{"formula": "CaZnF4", "sg": "Cmc2_1, no. 36", "xc": "r2SCAN", "magnetic moment [μB per atom]": 0.00}
{"formula": "Ga2SnSiS6", "sg": "Fdd2", "xc": "DD-RSH-CAM with spin-orbit coupling", "theoretical band gap [eV]": 2.83}
{"formula": "ordered CdTe0.25Se0.75", "sg": "Pmm2, no. 25", "xc": "r2SCAN+rVV10", "shear modulus [GPa]": 14, "Young's modulus [GPa]": 39}
{"formula": "Rb2LiAlF6", "sg": "Fm-3m, no. 225", "xc": "r2SCAN", "volume [Å³ per atom]": 13.2}
{"formula": "Cu4MnS4", "sg": "P-43m, no. 215", "xc": "HSE06", "theoretical band gap [eV]": 0.00}
{"formula": "Sr2Si5N8", "sg": "Pmn2_1, no. 31", "xc": "diffusion Monte Carlo on cohesion (with LDA's fixed nodes, against r2SCAN)", "correction by diffusion Monte Carlo to the cohesive energy [eV per atom]": -0.03}
{"formula": "Zr2Mn4P3", "sg": "P-62m, no. 189", "xc": "r2SCAN+DMFT at 600 K with a fixed double counting, paramagnetic", "paramagnet's gap by DMFT [eV]": 0.0, "largest instantaneous local moment along one axis by DMFT [μB]": 2.48, "lasting local moment by DMFT [μB]": 1.77}
{"formula": "Ti3Ni4As4", "sg": "Immm, no. 71", "xc": "r2SCAN", "bulk modulus [GPa]": 164}
{"formula": "K2Zr2O5", "sg": "Pnna, no. 52", "xc": "G0W0 from r2SCAN", "theoretical excess of the least direct gap over the band gap by G0W0, before the exciton [eV]": 0.00}
{"formula": "Ti2AlSi3", "sg": "Amm2", "xc": "r2SCAN", "bulk modulus [GPa]": 133}
{"formula": "In4AsP3", "sg": "Amm2", "xc": "r2SCAN+rVV10", "shear modulus [GPa]": 32, "Young's modulus [GPa]": 84}
{"formula": "Hf2Ni3Si", "sg": "P63/mmc", "xc": "r2SCAN", "formation energy [eV per atom]": -0.66}